Computed values

ZnMnFe₄O₈ in F4̄3m was studied in r2SCAN+U and HSE06, where its high-frequency relative permittivity equals 5.04, its ionic dielectric constant ε_ion equals 10.7, its index of refraction (n) equals 2.24, its birefringence equals 0.000, its below-bandgap Fresnel reflectance equals 0.147 and its electronic dipole polarizability equals 21.0 Å³ per formula unit.